Calculated properties

PBEsol ΔSCF on r2SCAN+rVV10 geometries predicts that a surface Cu atom (bonded to 9 Cu, and to Cl of the adsorbate; level with the adsorbate-free surface's top heavy atom; one of 6 alike) beside reacted GeCl2 (split into Ge (on Cu) and 2 × Cl (on Cu)) on bare Cu(111) (coverage 1.14 per nm²) (remark: its lab check passed, but had no case like this; other products may be lower) has a Cu 2p3/2 core-level binding energy relative to EF (calibrated against one experimental peak) of 932.62 eV and a XPS chemical shift of Cu 2p3/2 from the substrate component of -0.20 eV.